Computed values

| Compound | Symmetry | Method | net magnetic moment μ [μB/atom] | experiment |
|---|---|---|---|---|
| orthorhombic Ca6Rh2In | #71 | DFT (r2SCAN) | 0.00 | - |
| tetragonal Mn5Si3 | #107 | DFT (r2SCAN) | 0.00 | - |
| MnAuSb | F-43m | DFT (r2SCAN) | 0.00 | - |
| monoclinic MnWO4 | #15 | r2SCAN+U | 0.00 | - |
| La8CoRuPt2 | P2/m | DFT (r2SCAN) | 0.00 | - |
| Ba4InO2 | Ima2 | r2SCAN+rVV10 | 0.00 | - |
| Ba2Mn3Bi2O2 | I4/mmm | DFT (r2SCAN) | 0.00 | - |
| rhombohedral YbNi3 | #166 | DFT (r2SCAN) | 0.34 | saturation moment per atom = 0.5 μB (probably not fully saturated) |